DFT results

[r2SCAN] Pd-Zn-Al compound Pd5Zn4Al (P4/mmm): stiffness coefficient c11 = 222 GPa, stiffness coefficient c12 = 115 GPa, stiffness coefficient c13 = 149 GPa, stiffness coefficient c33 = 179 GPa, stiffness coefficient c44 = 86.2 GPa, stiffness coefficient c66 = 62.4 GPa
[r2SCAN] ScTiSn (P4/nmm): magnitude of the Ti spin magnetic moment with spin-orbit coupling = 0.80 Bohr magnetons
[r²SCAN shifted to the HSE06 gap] Cl3 O10 Se2 Yb5 (C2/m): n(0) = 1.86, electronic part of the relative permittivity (ε_el) = 3.46, n at 589 nm = 1.89, long-wavelength Δn = 0.096, optical anisotropy Δn (589 nm) = 0.105, V-number = 38
[r2SCAN] ZrMnGe (Pnma): occupation n_4d per Zr atom = 3.2, occupied Zr 4d band centre relative to E_F = -2.14 eV, occupation n_3d per Mn atom = 5.6, occupied Mn 3d band centre relative to E_F = -2.99 eV, occupation n_4s per Ge atom = 1.4, occupied Ge 4s band centre relative to E_F = -9.46 eV
[r2SCAN] Sc-Au-Zn compound ScAu2Zn4 (P4_2/mnm): electric field gradient V_zz at Sc = 4.40 ×10²¹ V/m², asymmetry parameter η of the Sc EFG tensor = 0.40, magnitude of the Sc quadrupole coupling constant = 23.4 MHz, highest pure quadrupole resonance frequency of scandium = 4.94 MHz, electric field gradient V_zz at Zn = 4.32 ×10²¹ V/m², asymmetry parameter η of the Zn EFG tensor = 0.39
[r2SCAN] Ca-Ni-Zn-Ga compound Ca2NiZn4Ga3 (P-4m2): average volume per atom = 18.1 Å³ per atom
[r2SCAN] UHO (F-43m): ε_2 at 0.5 eV excluding the intraband (Drude) term = 25, ε_2 at 0.75 eV excluding the intraband (Drude) term = 21, ε_2 at 1 eV excluding the intraband (Drude) term = 16, ε_2 at 1.25 eV excluding the intraband (Drude) term = 9.7, ε_2 at 1.5 eV excluding the intraband (Drude) term = 6.6, ε_2 at 2 eV excluding the intraband (Drude) term = 3.8
[r2SCAN] Sr-Ca-Pd compound Sr3Ca2Pd2 (C2/m): ε_2 at 3 eV excluding the intraband (Drude) term = 4.5, ε_2 at 5 eV excluding the intraband (Drude) term = 2.9
[r²SCAN+rVV10] C12H16Br2CuN4O2 (P-1): occupation n_2p per C atom = 2.6, occupied C 2p band center relative to the valence band maximum = -5.60 eV, occupation n_2p per O atom = 4.2, occupied O 2p band center relative to the valence band maximum = -5.12 eV, occupation n_4p per Br atom = 5.6, occupied Br 4p band center relative to the valence band maximum = -1.46 eV
[r2SCAN] cubic PrAlO3: ΔE_f = -3.54 eV per atom
[r²SCAN+rVV10] tin antimonide Sn3Sb8 (R-3m): volume-normalized absorption cross section of a small nanosphere in water (400–700 nm) = 5.9 μm²/μm³, volume-normalized absorption cross section of a small nanosphere in water (700–1350 nm) = 1.4 μm²/μm³
[r2SCAN] CuAgZn6 (P-6m2): average Bader volume of Cu = 13.8 Å3, average Bader volume of Ag = 17.2 Å3, average Bader volume of Zn = 13.5 Å3
[r2SCAN] Y-Co-Ga compound YCo4Ga (F-43m): bare intraband plasma frequency ħω_p = 3.72 eV, lowest plasmon energy ħω_pl = 14.99 eV, total solar absorptance of an opaque surface = 40 %, daylight transmittance of a 10 nm film = 19 %, mean imaginary part of the interband dielectric function from 800 to 2500 nm = 44
[r2SCAN] nickel germanide Ni7Ge4 (Imm2): free-carrier plasma frequency = 3.97 eV, rms Fermi velocity ⟨v_F²⟩^(1/2) = 3.72 ×10⁵ m/s, electrical resistivity times electron MFP = 12.5 ×10⁻¹⁶ Ω m², minimum plasma frequency = 3.21 eV, maximum plasma energy ħω_p = 5.07 eV, ρλ product along the best axis = 7.96 ×10⁻¹⁶ Ω m²
[r²SCAN+rVV10] yttrium scandium carbide YScC (C2/m): electric field gradient V_zz at Y = -2.00 ×10²¹ V/m², asymmetry parameter η of the Y EFG tensor = 0.73, electric field gradient V_zz at Sc = 0.81 ×10²¹ V/m², asymmetry parameter η of the Sc EFG tensor = 0.30, magnitude of the Sc quadrupole coupling constant = 4.29 MHz, highest pure quadrupole resonance frequency of scandium = 0.911 MHz
[HSE06] Ga2CrVO6 (R3): theoretical smallest direct gap = 3.13 eV
[r2SCAN] yttrium iridium silicide Y2Ir2Si (C2/c), 193Ir Mössbauer spectrum: iridium isomer shift referenced to metallic iridium = 1.29 mm/s
[r²SCAN shifted to the HSE06 gap] wolframite-type InVO4: n (E ∥ b, λ = 589 nm) = 2.44, refractive index at 589 nm normal to the ab plane = 2.57, refractive index along the a axis at 589 nm = 2.68
[r2SCAN] Ag-Zn-Sn compound Ag6Zn5Sn (P2/m): lightness in the CIE L*a*b* color space = 89, a* = 1, b* coordinate in CIELAB colour space = 3, C* (CIELAB color) = 3
[r²SCAN+rVV10] C28H24O4S4 (P-1): conduction-band density-of-states effective mass = 6.7 m_0, N_C (300 K) = 4.4e+20 per cm³, energy difference between the first and second conduction bands = 0.04 eV, m_h* = 4.8 m_0, effective hole mass for density of states calculations = 6.2 m_0, valence band effective density of states N_v at room temperature = 3.9e+20 per cm³
[r²SCAN+rVV10] Cl1 Pb1 Se1 (C2/m): effective mass of electrons at an angle of 13° to the crystallographic a axis = 0.37 m_0, electron mass 13° off the ab-plane normal = 1.7 m_0, electron m* (∥ b) = 2.8 m_0
[r²SCAN+rVV10] As1 Bi1 La4 S2 (P2/m): density of states at the Fermi level with spin-orbit coupling = 0.41 per eV per atom
[r²SCAN shifted to the HSE06 gap] AlVO4-type AlPO4 (P-1): lowest photon energy with direct absorption coefficient α_dir ≥ 1 μm⁻¹ = 8.60 eV, theoretical onset–gap separation (E_onset − E_gap) = 0.89 eV, lowest photon energy with direct absorption coefficient α_dir ≥ 10 μm⁻¹ = 9.47 eV, direct optical absorption coefficient α at λ = 589 nm = 0.00 per μm, photovoltaic efficiency limit of a 0.5 μm film from direct optical transitions = 0.0 %
[r2SCAN] yttrium platinum aluminum germanide Y2Pt4Al3Ge (P-4m2): incompressibility = 144 GPa
[r2SCAN] Ti-Bi compound Ti8Bi (I4/mmm): lightness in the CIE L*a*b* color space = 77, a* = 4, b* coordinate in CIELAB colour space = 0.00, C* (CIELAB color) = 4
[r²SCAN+SOC] ordered Sr0.75Ca0.25O (Pm-3m): valence-band spin splitting = 0.00 meV, valence-band spin-splitting strength α_v = 0.00 eV Å, CB split-off energy = 0.004 eV, conduction-band spin splitting = 0.00 meV, conduction-band spin-splitting coefficient α = 0.00 eV Å
[r2SCAN] Nb-Pt-Cu compound NbPt2Cu (I4/mmm): ε_2 at 0.5 eV excluding the intraband (Drude) term = 47, ε_2 at 0.75 eV excluding the intraband (Drude) term = 38, ε_2 at 1 eV excluding the intraband (Drude) term = 34, ε_2 at 1.25 eV excluding the intraband (Drude) term = 31, ε_2 at 1.5 eV excluding the intraband (Drude) term = 24, ε_2 at 2 eV excluding the intraband (Drude) term = 21
[r²SCAN shifted to the HSE06 gap] potassium rhenium oxide K5ReO6 (C2/m): n(0) = 1.91, electronic part of the relative permittivity (ε_el) = 3.65, n at 589 nm = 1.99, long-wavelength Δn = 0.017, optical anisotropy Δn (589 nm) = 0.021, V-number = 16
[r2SCAN] hafnium niobium boride HfNb8B12 (Immm): ΔE_f = -0.87 eV per atom
[r2SCAN] Ba-Au-Ga-Al compound Ba2Au3GaAl4 (P-4m2): free-carrier plasma frequency = 4.26 eV, rms Fermi velocity ⟨v_F²⟩^(1/2) = 5.56 ×10⁵ m/s, electrical resistivity times electron MFP = 16.3 ×10⁻¹⁶ Ω m², minimum plasma frequency = 2.43 eV, maximum plasma energy ħω_p = 4.93 eV, ρλ product along the best axis = 12.3 ×10⁻¹⁶ Ω m²
[r2SCAN] Hf-Zr-Zn compound HfZrZn (Fmmm): stiffness coefficient c44 = 61.5 GPa, stiffness coefficient c55 = 29.3 GPa, stiffness coefficient c66 = 9.7 GPa
[r2SCAN] MgZrRh (Pnma): occupation n_4d per Zr atom = 3.1, occupied Zr 4d band centre relative to E_F = -2.16 eV, occupation n_4d per Rh atom = 8.5, occupied Rh 4d band centre relative to E_F = -2.78 eV